DFT results

formula  space group  system  functional  lattice strain Δd/d0 of the (0001) planes [%]
TiPt2S3Se3  P3m1  -0.8% biaxial strain in the (0001) plane  HSE06+D3  1.035
TaW2S4Se2  P3m1  +2.25% biaxial strain in the (0001) plane  r2SCAN+D3(BJ)  -0.612
Ta-W-Ir compound TaWIr6  P-6m2  biaxially strained by +2% in the (0001) plane  r²SCAN  -1.156
cadmium aluminum tin oxide CdAl2SnO6  P-3m1  biaxially strained by -2% in the (0001) plane  r2SCAN+D3(BJ)  3.883
molybdenum cobalt silicide MoCo3Si4  R3  biaxially strained by +0.5% in the (0001) plane  r²SCAN  -0.403
Zr5Si4  R-3m  +1.5% biaxial strain in the (0001) plane  r²SCAN  -2.143
C40 TaSi2  P6_422  biaxially strained by +0.75% in the (0001) plane  r²SCAN  -0.246
KAg2PCl6  R3  biaxially strained by +2% in the (0001) plane  HSE06  -2.565
silver manganese vanadium sulfide Ag3Mn3VS8  R-3m  biaxially strained by +0.75% in the (0001) plane  PBEsol  -0.816
Sc2STe2  R-3m  biaxially strained by +1.6% in the (0001) plane  r2SCAN+rVV10  -0.837
Mn2Rh3Sb  P-3m1  +1.5% biaxial strain in the (0001) plane  PBEsol  -1.040
titanium selenide TiSe2  R-3m  biaxially strained by +2.4% in the (0001) plane  r2SCAN+D3(BJ)  -1.284
bismuth sulfide Bi2S3  P31c  biaxially strained by +0.8% in the (0001) plane  HSE06  -0.115
W2Re2S5Te3  P3m1  biaxially strained by -2% in the (0001) plane  r2SCAN+D3(BJ)  1.122
titanium oxide Ti6O  P-31c  biaxially strained by -1% in the (0001) plane  r²SCAN  0.552
Hf3S5Te  P3m1  +2.4% biaxial strain in the (0001) plane  r2SCAN+D3(BJ)  -1.124
Hf2SnS4Te2  P3m1  biaxially strained by -2.4% in the (0001) plane  r2SCAN+D3(BJ)  1.192
Sr-Cu-Al compound Sr2Cu2Al  R-3m  biaxially strained by -1.2% in the (0001) plane  r²SCAN  0.000
TaOsAgO6  P312  -2% biaxial strain in the (0001) plane  r²SCAN  2.431
sodium barium vanadium fluoride NaBaVF6  P312  biaxially strained by -1% in the (0001) plane  HSE06  1.205
Al3B3N4As2  P3m1  biaxially strained by -1.5% in the (0001) plane  r2SCAN+rVV10  0.483
GeAs2Te4  R-3m  biaxially strained by +1% in the (0001) plane  r2SCAN+rVV10  -1.141
Co-In compound CoIn8  P-62m  biaxially strained by -1.5% in the (0001) plane  r²SCAN  1.681
Cs3Rb3Bi2  P3m1  -1.6% biaxial strain in the (0001) plane  HSE06  0.658